substitutional carbon defect (C_Si) near the SiO2-on-SiC interface (4H polytype, (1-100) plane), 4H-SiC side of interface 2, 0.3 Å deep, C_3O_1 site by r²SCAN (remark: one site in one model; one charge is only metastable; the same calculation in HSE06 missed its lab check) → thermodynamic transition level ε(+1/0) relative to the 4H-SiC valence band maximum -0.07 eV, thermodynamic transition level ε(0/-1) relative to the 4H-SiC valence band maximum 2.96 eV, thermodynamic transition level ε(0/-2) relative to the 4H-SiC valence band maximum 3.05 eV, thermodynamic transition level ε(-1/-2) relative to the 4H-SiC valence band maximum 3.13 eV
Ru in P63/mmc, Mo randomly substituted for Ru, c = 3.1/100 per lattice site, no phonons, direction-averaged by PBEsol + Kubo-Greenwood → residual resistivity ρ0 3.5 uOhm cm, residual electrical resistivity normalized by defect concentration 1.1 μΩ cm per % of sites
aqueous conversion of [LaF2(OH)(H2O)5] (distorted square antiprismatic, singlet) to [LaF2(OH)(H2O)3] (octahedral, singlet), H₂O(l) used to balance the equation by r²SCAN-D4/SMD//B3LYP-D4 with no outer waters (remark: not checked against measurements) → ΔG° at 25 °C -12.7 kJ mol⁻¹
fluorinated α-Al2O3(0001), with 15.3 bridging F per nm², then modified (O replaced by 2 F: 0.7 per nm²), recoil ejection of AlF from the surface, 17.78 eV recoil of AlF as a whole along the outward surface normal, 3 Al-F bonds to the surface, Al 1.63 Å below the highest atom, 1.37 nm² cell, 0 K, single trajectory, departing fragment = kicked atoms plus any ligands still attached, minus any atoms that broke away by r²SCAN molecular dynamics → surface-normal kinetic energy of the escaping fragment at 77.67 fs 1.26 eV, surface-normal kinetic energy of the escaping fragment at 104.21 fs 0.37 eV
CoSi in P213, freestanding 0.62-nm-thick (110)-oriented thin film, N = 12 layers, Si-terminated both sides, cleaved 0.58 Å above the next mixed Co/Si layer, Cl coverage 3.7 atoms/nm² (ordered, top face only), T = 300 K, current ∥ [001] by PBEsol on rescaled r²SCAN geometries (remark: not checked against measurements; functionals differ widely on its moments) → G_ball/W (ΔEF = -0.2 eV) 2.57 G₀/nm, G_ball/W (ΔEF = -0.1 eV) 2.44 G₀/nm, G_ball/W (ΔEF = +0.1 eV) 3.01 G₀/nm, G_ball/W (ΔEF = +0.2 eV) 2.74 G₀/nm
zinc-blende ZnS in F-43m, H on S's site by r²SCAN → hydrogen Bader net charge at a total defect charge of +1 -0.45 e, hydrogen Bader net charge at a total defect charge of -1 -0.46 e
the reaction Pt(CH3)2(cod)* → Pt(CH2)(CH3)(cod)* + H* on Pt(111), cod: 1,5-cyclooctadiene by rev-vdW-DF2 (remark: this method puts whole depositions too far uphill; an adsorbate's ring lies on the surface, and has nearly left its metal) → reaction energy with each species adsorbed separately -0.16 eV
clean monoclinic HfO2(001) slab, Cl atom (bonded to Si, and to Hf of the surface) of intact adsorbed SiMe3Cl, adsorption density 0.95 nm⁻² by HSE06 ΔSCF on r²SCAN+rVV10 geometries (remark: not checked against measurements; the surface is metastable, as it has a lower form; at best metastable, as a reacted form is lower; a bond of the surface opens) → Cl 2p3/2 core-electron binding energy (CEBE) shift referenced to Cl attached to Si in an isolated Si(CH3)3Cl molecule 1.04 eV
AlN, (Zn_{Al} + Hf_{Al}) complex, charge -1, spin 1/2, about Cs symmetry, nucleus: Hf with 5 N at 2.04 to 2.90 Å, part of the defect and with the most spin by r²SCAN on HSE06 geometries (remark: hardly checked against measurements for such a metal; the orbital term is left out, and may be large; the isotropic part lacks core polarization) → isotropic hyperfine coupling constant of ¹⁷⁷Hf 98.1 MHz, ¹⁷⁷Hf anisotropic hyperfine parameter b (A∥ = a + 2b) 22.8 MHz
Aurivillius-phase SrBi2Ta2O9 in Cmc21, Ru_{Bi}, optimal growth conditions for doping, Ru at 0 eV and Bi at -0.68 eV on a chemical-potential scale where the pure elements are 0 by r²SCAN with HSE06 band edges (remark: not checked against measurements) → formation energy at the VBM for charge state +4 -4.75 eV, formation energy at the VBM for charge state +3 -3.60 eV, formation energy at the VBM for charge state +2 -2.24 eV, formation energy at the VBM for charge state +1 -0.29 eV, formation energy at the VBM for charge state 0 2.12 eV, formation energy at the VBM for charge state -1 5.20 eV
surface step CHCHCHC* + O* → CCHCHC* + OH* on the (100) face of rhodium by harmonic transition-state theory on optB88-vdW//rev-vdW-DF2 (remark: the same calculation in rev-vdW-DF2 missed its lab check on barriers) → log10 of the forward rate constant in s⁻¹ at 200 °C, per site at unit coverages 4.5, log10 of the forward rate constant in s⁻¹ at 300 °C, per site at unit coverages 6.0, log10 of the forward rate constant in s⁻¹ at 400 °C, per site at unit coverages 7.0, log10 of the backward rate constant in site⁻¹ s⁻¹ at 300 °C and unit coverages 2.7
the reaction NiCl2* → NiCl* + Cl* on Ni-terminated δ-Ni2Si(100) (axes b < a < c) precovered with 5.7 Cl per nm², 1.05 nm² cell by harmonic transition-state theory on rev-vdW-DF2 (remark: this method missed its lab check on clean surfaces' barriers; an adsorbed state may be short-lived; the saddle has no imaginary mode on a rigid slab) → log10 of the backward rate constant in site⁻¹ s⁻¹ at 300 °C and unit coverages 5.2